DFT results

methylated amorphous SiO2 (a model of SiOCH), with 2.8 Si-CH3 and 1.4 OH per nm², carrying the product of O-H* + RuCp2 → O-Ru(C5H5)* + CpH, reaction Ru(C5H5)* + H2 → RuH* + CpH, 1.45 nm² cell, gas at 10 Pa by transition-state theory on HSE06-D3(BJ)//r2SCAN+rVV10 (remark: not checked against measurements; a lower path may exist; a spin crossing wasn't calculated; its electronic state is in doubt; one patch of a glass that a learned potential made; the product can fall back, so it assumes a further step that takes 1 s; the slab may have a lower form; with estimated vibrations) -> log10 of the net turnover frequency in s⁻¹ at 150 °C, neglecting competing reactions -11.3, log10 of the net turnover frequency in s⁻¹ at 250 °C, neglecting competing reactions -11.2, log10 of the net turnover frequency in s⁻¹ at 350 °C, neglecting competing reactions -11.2, log10 of the net turnover frequency in s⁻¹ at 450 °C, neglecting competing reactions -11.1
low-density a-InGaZnO4 model with ρ = 4.75 g·cm⁻³, Ga atom (bonded to 4 O; 3.00 Å from the defect) at interstitial H (charge -1; as a hydroxyl; nearest metals Zn at 2.4 Å, In at 2.7 Å, Ga at 3.0 Å, Zn at 3.4 Å and Zn at 4.0 Å) by LAK on r2SCAN geometries (remark: such values missed their lab check; a learned potential made the glass; metals trap two of the electrons, and in HSE06 such forms are almost never as stable as charge +1; includes a lasting rearrangement of the glass) -> quadrupole interaction constant C_Q of the ⁷¹Ga nucleus -22.9 MHz
amorphous Si3N4 with 4.3 NH2 and 4.3 NH per nm², reaction N-H* + HfCp(NMe2)3 → N-Hf(C5H5)(NMe2)2* + HNMe2 (HfCp(NMe2)3 = (cyclopentadienyl)tris(dimethylamido)hafnium) at a full inhibitor layer of acetic acid (bound by AcOH + NH2* → C2H3O2* + NH3; 4.3 per nm²), 1.16 nm² cell by rev-vdW-DF2//r2SCAN+rVV10 (remark: not checked against measurements; a spectator ligand has slipped on or left its metal; its edge-sharing tetrahedra may be unusually reactive; one patch of a glass that a learned potential made; the slab has a lower form) -> ΔE_rxn (separated reactants → adsorbed products) 1.56 eV
In-Ga-Zn oxide (amorphous, 3:1:1 metal atomic ratio), In atom (neighbours O at 2.10, 2.13, 2.15, 2.17 and 2.44 Å; nearest metal Zn at 2.90 Å; 2.28 Å from the defect) at an O vacancy (charge +2; the missing O was bonded to 4 In; nearest metals In at 2.3 Å, In at 2.4 Å, In at 2.5 Å, In at 2.6 Å and In at 3.6 Å) by HSE06 ΔSCF on r2SCAN geometries (remark: not checked against measurements; a learned potential made the glass; without the cell's charged background, about 0.2 eV higher per unit of positive charge) -> indium 3d core-level binding energy minus its mean value in the film without defects 0.88 eV
wurtzite GaN with Lu on 25% of the cation sites, stress-free, one quasi-random Ga36Lu12N48 cell by DFT-PBEsol (remark: not checked against measurements) -> static relative permittivity εr normal to c at constant strain 10.86, ε33^S (static) 13.00
(0001)-oriented Ru with a (2×2) superstructure of hcp-bound O (one O per four surface Ru atoms), reaction aniline → NHPh* + H* (by N-H scission, on the surface's metal atoms), 1.01 nm² cell by r2SCAN+rVV10 (remark: this method missed its lab check on barriers) -> energy barrier with respect to the adsorbed state 1.49 eV, transition-state energy relative to the separated reactants -0.28 eV
clean Co(0001), surface Co atom (bonded to 9 Co, and to C and N of the adsorbate; level with the adsorbate-free surface's top heavy atom) beside the adsorbed product of the step aniline → NHPh* + H* (aniline dissociates at a bond to H), coverage 1.19 per nm² by PBEsol ΔSCF on r2SCAN+rVV10 geometries (remark: its lab check passed, but had no case like this; its calibration, in a metal, may not carry over; the product may have lower forms; about the mean of a spin-split line) -> Co 2p3/2 core-level binding energy (CLBE, Fermi-level reference, aligned to one measured peak) 778.17 eV
the reaction AlHCl2* → AlHCl* + Cl* on Al-terminated θ-CuAl2(001) by RPBE//rev-vdW-DF2 -> activation barrier relative to the adsorbed reactant 0.19 eV, apparent activation energy relative to the gas-phase reactant -0.98 eV
Si(100)-(2×1) with every dimer capped by one NH2 and one H, the NH2 groups aligned on one side of the row, surface N atom (bonded to 2 H and Si, and to Mo of the adsorbate; 0.1 Å below the adsorbate-free surface's top heavy atom; N-Si 1.77 Å, N-adsorbate Mo 2.59 Å) beside intact adsorbed MoO2Cl2, coverage 0.85 per nm² by PBEsol ΔSCF on r2SCAN+rVV10 geometries (remark: its lab check passed, but had no case like this; at best metastable, as a reacted form is lower) -> N 1s BE (vs. E_vac of the adsorbate-free surface, one-point calibration to experiment) 402.52 eV
the reaction cyclo[CCH2CH(O)CHCHCH]* → cyclo[CCHCH(O)CHCHCH]* + H* on Mo(110) by harmonic transition-state theory on r2SCAN+rVV10//rev-vdW-DF2 (remark: the same calculation in rev-vdW-DF2 missed its lab check on barriers) -> log10 of the forward rate constant in s⁻¹ at 200 °C 9.2, log10 of the forward rate constant in s⁻¹ at 300 °C 9.9, log10 of the forward rate constant in s⁻¹ at 400 °C 10.4, log10 of the reverse reaction rate per site in s⁻¹ at unit coverages and 300 °C 6.2
HfO2(-111) (monoclinic, hydroxylated, terminal OH 2.3/nm², bridging OH 2.3/nm²), band of the bend of OH bonded to two Hf (mixed with the Hf-O stretch of OH bonded to two Hf; the 4th highest in wavenumber of 5 such; one mode per cell) at the reacting site after the step O-HfCl3* + H2O → O-HfCl2(OH)* + HCl (earlier: HfCl4 binds at O-H and loses Cl as HCl), 1.3 nm² cell by DFT-PBEsol (remark: not checked against measurements; the product may have lower forms) -> integrated IR absorption intensity per cell, polarised along the surface normal 7.3 km/mol
O3 on p(2×2)-O/Ir(111), 0.25 ML O in fcc hollows, coverage 0.98 per nm², intact by r2SCAN+rVV10 (remark: not checked against measurements; at best metastable, as a reacted form is lower in r2SCAN+rVV10) -> adsorbate binding energy Eb (more negative = stronger binding) -2.77 eV
Si2N2O (Cmc21), B on Si's site, charge -1, C1 symmetry by DFT-r2SCAN -> B–O bond length at the defect 1.487 Å, net μ_spin 0 μ_B
amorphous ternary oxide containing indium and zinc in a mole ratio of 2 to 1, O atom (bonded to 3 In and 1 Zn; 3.53 Å from the defect) at interstitial H (charge +1; as a hydroxyl; nearest metals Zn at 2.3 Å, In at 2.6 Å, In at 2.6 Å, Zn at 2.6 Å and In at 2.9 Å) by LAK on r2SCAN geometries (remark: such values missed their lab check; a learned potential made the glass) -> ¹⁷O quadrupole coupling constant (C_Q) 2.33 MHz
dissociation of adsorbed AlBr2Cl into AlBrCl* and Br* on Al-terminated Al3Ta(110) by harmonic transition-state theory on optB88-vdW//rev-vdW-DF2 (remark: the same calculation in rev-vdW-DF2 missed its lab check on barriers) -> log10 of the forward rate constant in s⁻¹ at 200 °C 8.3, log10 of the forward rate constant in s⁻¹ at 300 °C 9.1, log10 of the forward rate constant in s⁻¹ at 400 °C 9.7, log10 of the reverse reaction rate per site in s⁻¹ at unit coverages and 300 °C 11.7, log10 of the reaction probability per incident gas molecule at 300 °C 0.0
MeOH adsorbed on bare α-MoO3(010), coverage 0.77 per nm², intact by r2SCAN+rVV10 -> E_def,surf 0.05 eV, E_def(adsorbate) 0.01 eV, E_int between the deformed adsorbate and surface -0.48 eV, dispersion component of the adsorption energy from the nonlocal correlation functional -0.18 eV, adsorption ΔZPE 0.04 eV, highest harmonic wavenumber of the adsorbate 3796 cm⁻¹
In-Ga-Zn oxide (amorphous, 4:1:1 metal atomic ratio), O atom (neighbours Zn at 1.95 Å (which has 4 O), Zn at 1.99 Å (5 O), Zn at 2.13 Å (4 O), In at 2.14 Å (3 O); 3.32 Å from the defect) at an O vacancy holding one H (charge 0; as H on metal; the missing O was bonded to 1 In and 2 Ga; nearest metals In at 1.9 Å, Zn at 2.0 Å, In at 2.4 Å, In at 2.5 Å and Ga at 3.4 Å) by DFT-r2SCAN (remark: not checked against measurements; a learned potential made the glass; the structure isn't a minimum in HSE06; this form is never the stable one in HSE06) -> contact hyperfine parameter for O-17 -30.4 MHz, smallest-magnitude principal component of the oxygen-17 hyperfine interaction -19.0 MHz, intermediate-magnitude principal value of the ¹⁷O hyperfine tensor -19.2 MHz, principal ¹⁷O HFCC (largest in magnitude) -52.9 MHz
single Cl-for-O substitution in an amorphous oxide with cation composition In:Ga:Zn = 4:2:3, charge -1, as a chloride ion, with two electrons trapped near it, with Cl bonded to Zn at 2.40 Å, In at 2.48 Å, In at 2.73 Å, In at 2.86 Å by DFT-r2SCAN (remark: a learned potential made the glass; in a larger cell the conduction band may take its electrons) -> harmonic frequency of the defect's highest localized mode with the host clamped 310 cm⁻¹, net atomic charge of that Cl from Bader analysis -0.66 e